Computed values

Task: estimate the CHGNet 0.3.0 (machine-learned potential) result for silver copper oxide (AgCu₃O₂) [Cmce] (-1% uniaxial strain along [100]).
Answer: average volume per atom 14.4 Å^3/atom

Q: What does PET-OMat-S (machine-learned potential) give for ordered Ta₀.₅Nb₀.₅C [P4/mmm] (+0.75% uniaxial strain along [110])?
A: The average volume per atom is 11.4 Å^3/atom.

Q: What does PBE+U give for LaSbV₂O₈ [I4̄m2]?
A: The average volume per atom is 14.9 Å^3/atom.

Task: estimate the GGA-PBEsol result for ordered Ba₀.₅Sr₀.₅TiO₃ [P4mm].
Answer: average volume per atom 12.3 Å^3/atom